Simulation summary

| Compound | Space group | Case | Theory | Result |
|---|---|---|---|---|
| InAuNiSn | No. 156 | -0.75% (11-20) biaxial strain | HSEsol+SOC | theoretical band gap 0.0 eV |
| CsKHgO2 | No. 107 | - | AM05 | electron effective mass 0.80 electron masses |
| K2CdZrO4 | No. 82 | - | DFT (r2SCAN) | density 3.862 g/cm³; mean distance to the nearest neighbour 2.186 Å; lattice constant a 6.012 Å; lattice constant c 8.228 Å; mean distance from the Zr site to its 4 nearest neighbours 1.974 Å |
| Ba2In3Ge | R-3m | - | DFT (r2SCAN) | volume 29 Å³ per atom |
| K4H2ClBr | P2/m | at 6 GPa | GW (G0W0 from r2SCAN) | theoretical band gap 7.2 eV |
| Ba4Sc4AsP3 | I4mm | - | DFT (r2SCAN) | density of states within about 0.4 eV of the Fermi level 0.871 states/eV per atom; highest zone-centre vibration of the computed cell 313.7 cm⁻¹; energy of mixing from BaScAs and BaScP in the P4/nmm structure 1.194 meV/atom |
| SnNb2GaSb2 | P-4m2 | - | hybrid DFT (HSE06) | theoretical band gap 0.0 eV |
| Nb2Pt | I4/mcm | at 3 GPa | r2SCAN+SOC | volume 17 Å³ per atom |
| IrPtAl4 | No. 12 | - | DFT (PBEsol) | formation energy -0.7 eV per atom |
| Rb2KCu3Cl6 | No. 12 | - | DFT (r2SCAN) | volume 39 Å³ per atom |
| Na2MgSiTe4 | No. 121 | - | DFT (PBEsol) | hole mass (harmonic mean over directions) 0.611 m_e; shear modulus (Hill average) 9.36 GPa; Young's modulus (Hill average) 24.88 GPa; elastic constant C11 30.16 GPa; elastic constant C12 23.36 GPa |
| BaCo2Ge2 | No. 139 | - | hybrid DFT (HSE06) | volume 19 Å³ per atom |